GdCuInO4 (gadolinium copper indium oxide) [I4mm] (at p = 2 GPa) was studied in PBEsol (remark: doubtful), where its density of states within about 0.2 eV of the Fermi energy equals 0.106 states/eV per atom and its spin polarisation of the electronic states near the Fermi level equals 5.17 %.
Within PBEsol, PdPtTe2Se2 [P2/m] is found to have a density of states within about 0.2 eV of the Fermi energy of 0.415 states/eV per atom.
intermetallic TiWCo4 [F-43m] (-2% uniaxial strain parallel to [110]) was studied in PBE, where its density of states within about 0.2 eV of the Fermi energy equals 1.586 states/eV per atom, its spin polarisation of the electronic states near the Fermi level equals -16.70 %, its maximum local spin moment equals 0.458 Bohr magnetons, its energy relative to the unstrained structure equals 5.112 meV atom⁻¹ and its stress along the uniaxial loading direction (positive for tension) equals -6.649 GPa.
intermetallic V2MnRu [P4/mmm] was studied in vdW-DF-cx, where its density of states within about 0.2 eV of the Fermi energy equals 0.823 states/eV per atom and its Fermi-surface average of v_F equals 2.975 10⁵ m/s.
Within LDA, intermetallic AuTa [P4/mmm] is found to have a density of states within about 0.2 eV of the Fermi energy of 0.673 states/eV per atom and a Fermi-surface average of v_F of 6.205 10⁵ m/s.
Within PBE, intermetallic Pd3Ag3Sn2 [Pmm2] (applied [010]–[100] shear of +6.75%) is found to have a density of states within about 0.2 eV of the Fermi energy of 0.403 states/eV per atom, an energy relative to the unstrained structure of 6.263 meV atom⁻¹ and a shear component of the stress tensor of 1.733 GPa.
Within LDA, Co3Sn3Si (cobalt tin silicide) [Cm] (-1% equibiaxial strain in (001)) is found to have a density of states within about 0.2 eV of the Fermi energy of 0.586 states/eV per atom, an energy relative to the unstrained structure of 1.651 meV atom⁻¹ and a ⟨σ_∥⟩ (tension positive) of -1.694 GPa.
Within PBEsol, ZrCuSi2 (zirconium copper silicide) [P4/nmm] is found to have a density of states within about 0.2 eV of the Fermi energy of 0.404 states/eV per atom.